Within vdW-DF-cx, Pt [Fm-3m] (remark: doubtful) is found to have a near-Fermi-level density of states (DOS, window half-width ≈ 0.4 eV) of 1.480 states/eV per atom.
The (110) surface of CoPt2Ni [Pmmm] (4.3 Å film) was studied in EAM (force field) (remark: doubtful), where its specific surface energy equals 2.4 J m⁻².